Relaxed structures from a DFT study of interstitial O near the interface of SiO2 on the polar faces of 4H-SiC

They can include metastable forms and reference structures, such as a clean host or a free molecule. Learned potentials proposed many of the starting structures, and made any amorphous part.

A periodic cell (C91H8O64Si120, charge +2), relaxed in r2SCAN:
283
Lattice="11.0972 0 0 -0.4268 11.089 0 -0.8096 0.6209 25.9901" pbc="T T T"
C 4.044 4.629 0.481
C 4.908 1.625 0.624
C 3.151 7.614 0.601
C 10.823 0.1 0.734
C 7.937 1.031 0.716
C 1.863 2.375 0.728
C 0.95 5.293 0.703
C 6.142 6.85 0.674
C 8.252 9.016 0.683
C 2.293 10.549 0.728
C 9.99 3.04 0.767
C 7.01 3.877 0.764
C 9.161 6.054 0.795
C 0.153 8.276 0.771
C 5.281 9.805 0.762
Si 2.734 5.843 1.135
Si 3.605 2.897 1.189
Si 7.012 10.311 1.236
Si 1.428 0.651 1.329
Si 6.571 2.163 1.32
Si 5.717 5.121 1.266
Si 7.833 7.309 1.325
Si 4.861 8.067 1.29
Si 1.867 8.803 1.292
Si 9.957 9.489 1.344
Si 4.008 11.033 1.321
Si 0.583 3.571 1.351
Si 8.716 4.305 1.366
Si -0.249 6.574 1.406
Si 9.61 1.354 1.466
C 3.6 2.901 3.126
C 2.732 5.833 3.107
C 1.431 0.66 3.218
C 6.57 2.139 3.225
C 0.6 3.601 3.242
C 8.713 4.344 3.249
C 5.71 5.101 3.181
C 7.855 7.309 3.219
C 4.866 8.051 3.182
C 1.869 8.787 3.189
C 9.974 9.511 3.238
C 7.01 10.301 3.179
C 4.003 11.023 3.226
C 9.574 1.378 3.311
C -0.246 6.559 3.268
Si 6.154 0.419 3.82
Si 3.134 1.195 3.77
Si 5.288 3.38 3.816
Si 2.32 4.12 3.795
Si 7.42 5.585 3.835
Si 4.431 6.328 3.799
Si 1.471 7.053 3.815
Si 6.574 8.559 3.81
Si 3.574 9.259 3.777
Si 0.592 10.016 3.835
Si 0.18 1.892 3.886
Si 8.276 2.623 3.869
Si 10.424 4.832 3.867
Si 9.561 7.793 3.864
Si 8.705 10.743 3.875
C 3.122 1.195 5.677
C 5.296 3.376 5.735
C 2.334 4.115 5.727
C 7.429 5.589 5.739
C 4.443 6.341 5.723
C 1.471 7.05 5.723
C 6.576 8.559 5.727
C 3.568 9.246 5.675
C 0.599 10.022 5.747
C 6.121 0.401 5.778
C 0.168 1.898 5.772
C 8.268 2.62 5.763
C 10.427 4.836 5.755
C 9.569 7.799 5.758
C 8.7 10.751 5.77
Si 3.934 10.992 6.036
Si 4.879 8.065 6.349
Si 1.866 8.766 6.338
Si 1.43 0.669 6.356
Si 9.554 1.393 6.374
Si 6.561 2.144 6.374
Si 3.607 2.887 6.368
Si 0.628 3.624 6.368
Si 8.715 4.354 6.36
Si 5.721 5.11 6.352
Si 2.753 5.837 6.367
Si -0.236 6.562 6.353
Si 7.856 7.318 6.354
Si 9.99 9.522 6.38
Si 7.002 10.259 6.392
O 3.481 10.875 7.807
C 8.744 4.362 8.245
C 5.728 5.116 8.247
C -0.219 6.564 8.237
C 7.865 7.331 8.241
C 1.418 0.689 8.266
C 9.571 1.406 8.257
C 6.628 2.156 8.272
C 3.627 2.867 8.293
C 0.655 3.627 8.255
C 2.763 5.849 8.275
C 4.888 8.095 8.268
C 1.871 8.752 8.251
C 10.023 9.531 8.275
C 7.088 10.285 8.297
C 4.472 11.155 8.666
Si 9.165 6.111 8.838
Si 1.913 2.407 8.94
Si 10.051 3.115 8.862
Si 7.025 3.901 8.86
Si 4.034 4.625 8.929
Si 1.058 5.346 8.916
Si 6.173 6.828 8.901
Si 3.196 7.568 8.93
Si 0.171 8.265 8.904
Si 8.342 9.026 8.922
Si 2.066 10.45 8.899
Si 10.39 11.274 8.915
Si 7.903 0.933 8.951
Si 4.976 1.856 9.106
Si 5.503 9.677 9.061
C 10.07 3.103 10.723
C 7.009 3.863 10.71
C 9.18 6.128 10.687
C 2.376 10.543 10.738
C 1.932 2.425 10.841
C 4.053 4.622 10.838
C 1.068 5.353 10.826
C 6.184 6.836 10.8
C 3.219 7.576 10.83
C 0.216 8.302 10.791
C 8.325 9.049 10.815
C -0.649 11.282 10.805
C 7.899 0.933 10.859
C 5.37 9.77 10.919
C 4.923 1.708 10.977
Si 8.759 4.367 11.135
Si 1.49 0.702 11.416
Si 5.79 5.101 11.423
Si -0.239 6.567 11.42
Si 7.904 7.303 11.42
Si 1.924 8.795 11.422
Si 10.04 9.549 11.423
Si 9.614 1.44 11.489
Si 6.66 2.195 11.531
Si 0.619 3.636 11.478
Si 2.777 5.853 11.479
Si 4.925 8.042 11.524
Si 7.079 10.288 11.508
Si 4.065 11.016 11.507
Si 3.607 2.939 11.567
C 8.761 4.345 12.857
C 1.509 0.683 13.264
C 5.835 5.089 13.299
C -0.263 6.546 13.315
C 7.922 7.279 13.31
C 1.906 8.818 13.287
C 10.042 9.568 13.285
C 6.656 2.191 13.443
C 0.587 3.637 13.421
C 2.802 5.872 13.378
C 4.941 8.058 13.444
C 7.055 10.289 13.377
C 4.04 10.989 13.41
C 9.613 1.461 13.457
C 3.599 2.939 13.505
Si 7.66 5.447 13.836
Si 8.391 2.893 13.938
Si 10.221 4.806 13.882
Si 1.443 7.091 13.911
Si 9.619 7.825 13.881
Si 0.642 10.057 13.902
Si 6.193 0.435 14.007
Si 3.186 1.156 13.991
Si 0.256 1.885 14.012
Si 5.371 3.427 14.015
Si 4.572 6.303 13.966
Si 6.689 8.531 14.009
Si 8.764 10.787 13.978
Si 2.257 4.214 14.082
Si 3.576 9.224 14.063
C 8.753 4.426 15.185
H 1.282 7.197 15.355
O 9.564 7.957 15.507
O 0.692 10.224 15.54
O 6.039 0.421 15.61
O 2.981 1.021 15.613
O 5.531 3.641 15.637
O 4.803 6.169 15.586
O 7.017 8.569 15.632
O 8.771 10.525 15.601
O 0.467 1.672 15.66
O 1.977 4.505 15.681
O 3.325 8.945 15.664
Si 8.514 9.015 16.179
Si 1.552 0.55 16.252
H 8.738 4.472 16.271
Si 5.187 4.925 16.574
H 10.429 1.812 17.148
Si 2.387 5.142 17.133
O 2.435 6.757 17.105
Si 3.08 8.25 17.138
Si 6.225 0.744 17.177
O 7.457 1.779 17.303
O 3.867 4.57 17.428
O 6.27 5.298 17.699
O 8.773 8.961 17.74
O 4.89 1.453 17.771
O 4.549 8.178 17.787
O 1.228 11.512 17.846
O 6.092 10.399 17.882
O 10.014 1.53 17.972
O 2.091 9.118 18.075
O 1.484 4.577 18.345
Si 8.599 2.155 18.391
O 8.712 3.777 18.514
O 8.946 6.478 18.703
Si 5.581 9.062 18.654
Si 8.391 7.979 18.968
Si 1.469 10.327 18.963
O 6.779 8.061 19.061
Si 4.555 2.213 19.172
O 2.992 2.6 19.283
Si 5.886 5.04 19.301
O 5.491 3.482 19.432
Si 8.705 5.074 19.492
O 0.047 10.014 19.646
Si 1.875 3.692 19.667
O 8.134 1.448 19.772
H 4.833 5.931 19.777
O 4.834 9.549 19.984
O 0.527 2.976 20.209
O 7.24 5.226 20.167
O 2.489 10.666 20.192
O 4.958 1.158 20.318
O 9.043 8.575 20.305
O 9.817 4.865 20.636
Si 4.044 10.757 20.685
Si 10.081 9.697 20.823
O 2.426 4.65 20.883
Si 8.652 1.166 21.273
Si -0.521 3.592 21.296
O 9.241 10.991 21.308
O 9.501 2.478 21.723
O 1.031 6.7 21.741
O -0.231 9.043 22.083
O 7.34 0.923 22.214
Si 1.632 5.252 22.167
O 4.508 10.646 22.235
O 0.398 4.217 22.503
Si 0.174 7.64 22.741
Si 5.611 11.515 23.06
O 9.941 6.802 23.188
O 2.513 5.528 23.501
O 5.209 1.567 23.821
O 1.116 7.903 24.044
O 8.803 4.458 24.086
O 4.081 3.695 24.206
O 2.6 1.576 24.344
O 9.742 2.027 24.299
O 5.076 5.974 24.295
O 3.922 8.167 24.25
O 6.665 8.238 24.255
O 2.374 10.104 24.312
O 8.692 10.359 24.314
O 6.141 10.653 24.314
O -0.022 11.229 24.31
Si 9.567 5.875 24.446
Si 3.665 5.175 24.578
Si 4.054 2.197 24.719
Si 2.424 8.547 24.733
Si 5.31 7.5 24.788
Si 7.298 9.66 24.811
Si 1.48 11.308 24.866
Si 9.608 11.617 24.853
Si 8.773 3.117 25.02
O 7.421 2.135 25.313
O -0.119 5.65 25.269
O 8.528 6.759 25.34
H 0.97 3.014 25.622
H 6.231 4.484 25.658
H -0.688 8.845 25.666
H 4.441 10.441 25.659

A periodic cell (C91H8O64Si120, charge +2), relaxed in r2SCAN:
283
Lattice="11.0972 0 0 -0.4268 11.089 0 -0.8096 0.6209 25.9901" pbc="T T T"
C 4.061 4.637 0.465
C 4.923 1.637 0.596
C 3.173 7.619 0.585
C 8.289 9.006 0.645
C 10.841 0.1 0.712
C 7.963 1.035 0.668
C 1.88 2.382 0.711
C 7.038 3.896 0.717
C 0.966 5.291 0.689
C 6.169 6.854 0.651
C 5.302 9.809 0.725
C 2.311 10.555 0.702
C 10.012 3.042 0.752
C 9.191 6.052 0.775
C 0.181 8.277 0.756
Si 2.757 5.857 1.136
Si 3.62 2.908 1.178
Si 7.041 10.307 1.187
Si 1.443 0.655 1.314
Si 6.593 2.185 1.268
Si 5.738 5.13 1.253
Si 7.853 7.322 1.317
Si 4.883 8.077 1.274
Si 1.891 8.815 1.284
Si 9.979 9.493 1.334
Si 4.027 11.04 1.295
Si 0.597 3.571 1.357
Si 8.736 4.308 1.359
Si -0.225 6.59 1.414
Si 9.626 1.356 1.455
C 6.605 2.172 3.146
C 3.618 2.91 3.103
C 2.749 5.841 3.102
C 7.058 10.291 3.098
C 1.448 0.662 3.194
C 0.619 3.604 3.239
C 8.737 4.354 3.236
C 5.73 5.106 3.163
C 7.879 7.311 3.203
C 4.888 8.055 3.158
C 1.891 8.795 3.172
C 10.002 9.513 3.224
C 4.036 11.032 3.183
C 9.596 1.383 3.298
C -0.222 6.565 3.264
Si 6.225 0.439 3.712
Si 3.151 1.203 3.747
Si 5.308 3.379 3.799
Si 2.341 4.125 3.799
Si 7.436 5.59 3.832
Si 4.45 6.337 3.798
Si 1.497 7.072 3.828
Si 6.591 8.572 3.791
Si 3.597 9.269 3.766
Si 0.618 10.024 3.838
Si 0.202 1.89 3.892
Si 8.293 2.631 3.86
Si 10.443 4.839 3.873
Si 9.579 7.804 3.867
Si 8.724 10.745 3.863
C 6.244 0.434 5.544
C 3.144 1.192 5.628
C 5.312 3.369 5.715
C 2.351 4.117 5.726
C 7.44 5.593 5.731
C 4.457 6.345 5.715
C 1.494 7.074 5.733
C 6.587 8.567 5.704
C 3.594 9.269 5.65
C 0.619 10.025 5.745
C 0.197 1.888 5.778
C 8.288 2.628 5.753
C 10.444 4.844 5.758
C 9.583 7.803 5.754
C 8.719 10.747 5.758
Si 4.054 11.035 5.903
Si 1.489 0.658 6.372
Si 9.573 1.391 6.374
Si 6.571 2.111 6.353
Si 3.624 2.866 6.369
Si 0.643 3.619 6.374
Si 8.726 4.354 6.363
Si 5.73 5.101 6.35
Si 2.765 5.84 6.374
Si -0.215 6.573 6.363
Si 7.862 7.325 6.351
Si 4.885 8.08 6.352
Si 1.909 8.805 6.366
Si 10.008 9.529 6.385
Si 6.994 10.285 6.36
O 4.411 11.247 7.436
C 8.728 4.356 8.247
C 5.722 5.108 8.244
C -0.215 6.58 8.245
C 7.854 7.337 8.235
C 1.492 0.667 8.285
C 9.568 1.39 8.257
C 6.564 2.116 8.276
C 3.622 2.859 8.299
C 0.647 3.622 8.261
C 2.759 5.842 8.281
C 4.877 8.087 8.272
C 1.908 8.802 8.276
C 10.008 9.538 8.277
C 6.984 10.286 8.291
C 4.025 11.024 8.735
Si 9.16 6.113 8.834
Si 7.865 0.916 8.94
Si 1.918 2.394 8.946
Si 10.04 3.103 8.862
Si 6.996 3.849 8.851
Si 4.032 4.6 8.931
Si 1.054 5.342 8.921
Si 6.16 6.828 8.899
Si 3.188 7.566 8.936
Si 0.196 8.296 8.907
Si 8.292 9.053 8.909
Si -0.663 11.267 8.914
Si 2.273 10.497 9.022
Si 4.9 1.709 9.128
Si 5.351 9.733 9.08
C 10.051 3.098 10.728
C 6.984 3.852 10.709
C 9.159 6.126 10.685
C 4.034 4.616 10.846
C 1.05 5.347 10.833
C 6.162 6.832 10.802
C 3.192 7.576 10.849
C 0.194 8.3 10.803
C 8.297 9.052 10.812
C -0.667 11.283 10.812
C 7.873 0.927 10.859
C 1.913 2.413 10.859
C 5.332 9.761 10.945
C 2.308 10.521 10.89
C 4.89 1.699 11.012
Si 8.726 4.366 11.132
Si 5.766 5.098 11.425
Si -0.263 6.568 11.423
Si 7.877 7.308 11.417
Si 10.013 9.553 11.426
Si 1.46 0.692 11.468
Si 9.584 1.435 11.491
Si 6.62 2.186 11.539
Si 0.6 3.63 11.489
Si 2.757 5.852 11.49
Si 4.897 8.046 11.54
Si 1.886 8.797 11.482
Si 7.037 10.287 11.513
Si 3.589 2.93 11.584
Si 4.02 11.011 11.57
C 8.744 4.336 12.856
C 1.475 0.687 13.315
C 5.818 5.081 13.306
C -0.286 6.54 13.322
C 7.902 7.274 13.311
C 1.873 8.792 13.347
C 10.019 9.565 13.293
C 0.565 3.633 13.437
C 2.781 5.861 13.393
C 7.031 10.285 13.386
C 9.59 1.458 13.466
C 6.637 2.184 13.457
C 3.577 2.936 13.528
C 4.918 8.047 13.464
C 4.018 10.981 13.469
Si 7.639 5.444 13.84
Si 8.364 2.891 13.944
Si 10.196 4.805 13.889
Si 1.414 7.072 13.95
Si 9.595 7.823 13.887
Si 0.615 10.053 13.94
Si 6.173 0.431 14.036
Si 3.16 1.158 14.03
Si 0.225 1.887 14.046
Si 5.351 3.421 14.029
Si 4.548 6.295 13.982
Si 6.664 8.528 14.019
Si 8.737 10.786 13.987
Si 2.237 4.207 14.1
Si 3.55 9.214 14.101
C 8.729 4.428 15.187
H 1.242 7.128 15.395
O 9.543 7.954 15.514
O 6.044 0.415 15.639
O 4.783 6.156 15.602
O 6.998 8.563 15.642
O 0.659 10.227 15.579
O 8.749 10.523 15.611
O 2.951 1.035 15.652
O 0.431 1.68 15.698
O 5.523 3.635 15.651
O 1.962 4.499 15.701
O 3.309 8.936 15.702
Si 8.495 9.013 16.186
Si 1.522 0.557 16.282
H 8.712 4.477 16.273
Si 5.173 4.915 16.589
O 2.426 6.748 17.142
Si 6.225 0.745 17.202
H 10.423 1.807 17.157
Si 2.376 5.132 17.151
Si 3.071 8.241 17.172
O 7.456 1.782 17.317
O 3.855 4.557 17.446
O 6.256 5.292 17.715
O 8.756 8.964 17.749
O 4.892 1.46 17.791
O 4.543 8.171 17.814
O 1.643 0.427 17.875
O 6.085 10.402 17.914
O 10.015 1.541 17.992
O 2.086 9.114 18.108
Si 8.598 2.165 18.4
O 1.47 4.563 18.359
O 8.709 3.787 18.52
O 8.941 6.487 18.716
Si 5.571 9.061 18.677
Si 8.381 7.987 18.982
Si 1.463 10.329 18.983
O 6.77 8.062 19.086
Si 4.551 2.215 19.191
O 2.985 2.59 19.302
Si 5.879 5.042 19.318
O 5.478 3.487 19.463
Si 8.7 5.082 19.5
Si 1.869 3.683 19.679
O 0.036 10.015 19.653
O 8.129 1.464 19.782
H 4.83 5.937 19.796
O 4.819 9.545 20.006
O 0.523 2.972 20.232
O 7.236 5.229 20.179
O 2.476 10.67 20.219
O 4.953 1.156 20.335
O 9.031 8.586 20.32
O 9.816 4.874 20.642
Si 4.033 10.757 20.702
Si 10.073 9.708 20.829
O 2.425 4.647 20.889
Si 8.651 1.179 21.277
Si -0.526 3.604 21.306
O 9.242 11.007 21.316
O 9.491 2.494 21.736
O 1.039 6.713 21.729
O -0.231 9.058 22.087
O 7.341 0.929 22.216
Si 1.633 5.263 22.164
O 4.504 10.649 22.251
O 0.393 4.238 22.511
Si 0.188 7.655 22.73
Si 5.617 11.516 23.06
O 9.955 6.814 23.177
O 2.514 5.547 23.497
O 5.23 1.571 23.831
O 1.131 7.913 24.032
O 8.83 4.465 24.072
O 4.079 3.703 24.174
O 3.943 8.172 24.233
O 6.693 8.227 24.224
O 2.608 1.58 24.316
O 9.788 2.037 24.288
O 5.089 5.977 24.271
O 2.397 10.108 24.294
O 8.71 10.367 24.279
O 6.158 10.642 24.303
O -0.004 11.219 24.287
Si 9.587 5.881 24.426
Si 3.675 5.184 24.559
Si 4.057 2.208 24.698
Si 2.445 8.552 24.716
Si 5.332 7.502 24.763
Si 7.326 9.652 24.778
Si 1.497 11.309 24.842
Si 9.631 11.616 24.83
Si 8.81 3.12 25.002
O 7.462 2.131 25.277
O -0.104 5.684 25.268
O 8.554 6.763 25.337
H 0.977 3.029 25.607
H 6.275 4.536 25.613
H 4.451 10.433 25.622
H -0.662 8.839 25.651

A periodic cell (C91H8O64Si120, charge -1, net moment 1 μB), relaxed in r2SCAN:
283
Lattice="11.0972 0 0 -0.4268 11.089 0 -0.8096 0.6209 25.9901" pbc="T T T"
C 4.077 4.646 0.478
C 4.945 1.64 0.622
C 3.185 7.627 0.606
C 10.861 0.112 0.746
C 7.974 1.041 0.727
C 1.897 2.387 0.736
C 0.986 5.303 0.721
C 6.181 6.859 0.668
C 8.289 9.026 0.684
C 2.329 10.562 0.735
C 10.027 3.052 0.776
C 7.049 3.89 0.761
C 9.198 6.066 0.808
C 0.194 8.288 0.785
C 5.319 9.817 0.756
Si 3.638 2.912 1.206
Si 2.767 5.859 1.161
Si 6.608 2.176 1.336
Si 5.755 5.132 1.277
Si 7.87 7.32 1.341
Si 4.9 8.081 1.302
Si 1.906 8.819 1.327
Si 7.046 10.32 1.261
Si 4.048 11.044 1.34
Si 1.47 0.665 1.363
Si 0.619 3.579 1.38
Si 8.751 4.317 1.387
Si -0.21 6.587 1.433
Si 9.995 9.499 1.365
Si 9.646 1.365 1.491
C 3.636 2.923 3.113
C 2.762 5.852 3.112
C 1.479 0.674 3.234
C 6.606 2.152 3.22
C 5.745 5.114 3.176
C 7.892 7.318 3.222
C 4.907 8.059 3.168
C 1.918 8.807 3.207
C 10.01 9.522 3.242
C 7.047 10.311 3.178
C 4.047 11.039 3.208
C 9.615 1.388 3.324
C 0.63 3.61 3.255
C 8.749 4.355 3.256
C -0.207 6.574 3.284
Si 3.2 1.209 3.808
Si 5.321 3.391 3.825
Si 2.352 4.135 3.81
Si 7.452 5.595 3.848
Si 4.463 6.341 3.808
Si 6.605 8.568 3.823
Si 3.636 9.288 3.818
Si 6.178 0.428 3.852
Si 0.227 1.893 3.932
Si 8.309 2.631 3.888
Si 10.459 4.846 3.892
Si 1.511 7.084 3.861
Si 9.597 7.808 3.886
Si 0.635 10.032 3.867
Si 8.738 10.75 3.895
C 6.173 0.415 5.739
C 3.213 1.272 5.654
C 5.329 3.392 5.729
C 2.344 4.147 5.725
C 7.452 5.597 5.741
C 4.468 6.329 5.716
C 6.613 8.557 5.726
C 3.686 9.238 5.659
C 0.593 10.024 5.743
C 0.216 1.892 5.803
C 8.301 2.631 5.768
C 10.449 4.854 5.77
C 1.505 7.096 5.754
C 9.594 7.808 5.77
C 8.726 10.755 5.778
Si 4.905 8.051 6.342
Si 3.984 11.011 6.342
Si 9.592 1.396 6.387
Si 6.582 2.131 6.366
Si 3.62 2.916 6.355
Si 0.644 3.624 6.38
Si 8.734 4.36 6.37
Si 5.739 5.109 6.353
Si 2.762 5.86 6.376
Si -0.199 6.587 6.373
Si 7.879 7.326 6.36
Si 1.962 8.861 6.438
Si 10.014 9.534 6.404
Si 7.01 10.279 6.385
Si 1.558 0.653 6.454
O 2.454 10.579 7.135
C 5.718 5.107 8.245
C 7.853 7.329 8.243
C 9.538 1.397 8.267
C 6.566 2.135 8.259
C 3.589 2.884 8.279
C 0.626 3.647 8.267
C 8.717 4.355 8.253
C 2.755 5.826 8.285
C -0.24 6.572 8.256
C 4.871 8.049 8.261
C 10.005 9.537 8.298
C 7.011 10.272 8.287
C 1.374 0.745 8.392
C 1.863 8.69 8.375
C 4.139 11.05 8.364
Si 6.983 3.859 8.839
Si 9.147 6.106 8.833
Si 7.847 0.918 8.916
Si 10.025 3.106 8.856
Si 4.02 4.6 8.915
Si 1.038 5.353 8.914
Si 6.153 6.825 8.888
Si 3.171 7.537 8.945
Si 0.17 8.272 8.935
Si 8.294 9.042 8.908
Si 5.32 9.745 8.935
Si 2.26 10.507 8.89
Si 10.386 11.285 8.942
Si 4.868 1.689 8.951
Si 1.874 2.421 8.954
C 10.037 3.093 10.726
C 6.972 3.846 10.698
C 9.147 6.115 10.69
C 7.856 0.921 10.837
C 4.025 4.607 10.835
C 1.037 5.347 10.837
C 6.154 6.825 10.796
C 0.165 8.291 10.829
C 8.279 9.041 10.812
C 5.297 9.771 10.844
C 2.306 10.522 10.822
C -0.7 11.27 10.838
C 4.861 1.658 10.886
C 1.894 2.422 10.864
C 3.187 7.558 10.854
Si 8.718 4.351 11.118
Si 1.455 0.675 11.421
Si 5.757 5.089 11.4
Si -0.275 6.559 11.42
Si 7.867 7.296 11.401
Si 1.881 8.798 11.431
Si 9.992 9.539 11.426
Si 9.566 1.425 11.471
Si 6.588 2.163 11.462
Si 3.584 2.905 11.52
Si 0.588 3.626 11.475
Si 2.751 5.84 11.473
Si 4.889 8.051 11.483
Si 7.005 10.276 11.453
Si 3.998 10.994 11.48
C 8.723 4.336 12.846
C 1.459 0.676 13.289
C 5.799 5.077 13.288
C -0.303 6.529 13.328
C 7.885 7.269 13.306
C 1.862 8.792 13.316
C 9.997 9.555 13.3
C 7.006 10.277 13.348
C 6.603 2.175 13.402
C 0.546 3.626 13.437
C 2.767 5.853 13.385
C 4.906 8.051 13.431
C 4.006 10.978 13.415
C 9.565 1.454 13.458
C 3.568 2.92 13.488
Si 7.619 5.437 13.817
Si 8.337 2.878 13.904
Si 10.177 4.791 13.877
Si 4.538 6.295 13.942
Si 1.405 7.069 13.918
Si 9.58 7.812 13.876
Si 0.603 10.043 13.908
Si 6.152 0.425 13.976
Si 3.148 1.144 13.977
Si 0.209 1.873 14.013
Si 5.332 3.41 13.981
Si 6.646 8.525 13.984
Si 3.541 9.215 14.046
Si 8.712 10.778 13.954
Si 2.232 4.191 14.064
C 8.697 4.407 15.172
H 1.247 7.141 15.367
O 9.518 7.944 15.511
O 6.045 0.428 15.598
O 2.95 1.024 15.615
O 5.499 3.62 15.618
O 4.776 6.16 15.577
O 6.971 8.566 15.623
O 0.659 10.21 15.56
O 8.714 10.525 15.592
O 0.418 1.66 15.68
O 1.985 4.474 15.687
O 3.317 8.945 15.671
Si 1.523 0.545 16.239
Si 8.469 9.012 16.153
H 8.673 4.449 16.258
Si 5.175 4.91 16.54
H 10.39 1.742 17.088
Si 2.391 5.13 17.116
O 2.434 6.747 17.122
Si 3.073 8.243 17.125
Si 6.21 0.748 17.154
O 7.436 1.787 17.322
O 3.872 4.569 17.438
O 6.267 5.279 17.672
O 8.739 8.969 17.724
O 4.875 1.46 17.756
O 4.538 8.172 17.796
O 1.221 11.506 17.843
O 6.067 10.41 17.887
O 10.008 1.536 17.954
O 2.092 9.105 18.087
O 1.488 4.578 18.342
Si 8.598 2.156 18.384
O 8.714 3.778 18.523
Si 5.566 9.066 18.648
O 8.939 6.487 18.709
Si 8.379 7.993 18.955
Si 1.473 10.326 18.952
O 6.767 8.068 19.067
Si 4.548 2.214 19.156
O 2.985 2.596 19.291
Si 5.876 5.038 19.267
O 5.48 3.483 19.432
Si 8.696 5.08 19.491
O 0.054 10.012 19.648
Si 1.875 3.7 19.662
H 4.828 5.934 19.743
O 8.153 1.455 19.775
O 4.83 9.546 19.99
O 7.223 5.23 20.148
O 0.521 2.994 20.206
O 2.491 10.672 20.188
O 4.963 1.157 20.298
O 9.038 8.59 20.291
O 9.8 4.875 20.645
Si 4.047 10.763 20.685
Si 10.087 9.696 20.822
O 2.433 4.652 20.88
Si 8.665 1.172 21.276
Si -0.52 3.609 21.301
O 9.255 10.996 21.306
O 9.512 2.485 21.726
O 1.047 6.704 21.739
O -0.229 9.033 22.075
O 7.347 0.931 22.2
Si 1.652 5.258 22.174
O 4.519 10.666 22.231
O 0.41 4.228 22.497
Si 0.199 7.642 22.755
Si 5.625 11.527 23.068
O 9.97 6.8 23.197
O 2.54 5.53 23.495
O 5.231 1.587 23.815
O 1.156 7.918 24.032
O 8.848 4.461 24.089
O 4.1 3.707 24.195
O 3.95 8.182 24.25
O 6.691 8.255 24.247
O 2.634 1.581 24.342
O 9.78 2.038 24.305
O 5.096 5.992 24.276
O 2.394 10.115 24.311
O 8.716 10.384 24.312
O 6.17 10.659 24.3
O 0.009 11.242 24.313
Si 9.598 5.88 24.47
Si 3.692 5.188 24.592
Si 4.081 2.215 24.737
Si 5.341 7.513 24.797
Si 2.456 8.563 24.754
Si 7.328 9.674 24.825
Si 1.509 11.32 24.889
Si 9.644 11.63 24.878
Si 8.813 3.124 25.042
O 7.462 2.141 25.314
O -0.083 5.676 25.277
O 8.549 6.76 25.345
H 0.993 3.022 25.632
H 6.276 4.499 25.657
H -0.643 8.856 25.68
H 4.483 10.452 25.654
